trigonal Sn2SiC [P3m1] (+2% uniaxial strain parallel to [0001]) was studied in HSE06, where its average volume per atom equals 21.5 A^3/atom. Within TM, hexagonal Sc4Al3 intermetallic [P6/mmm] is found to have an average volume per atom of 20.0 A^3/atom.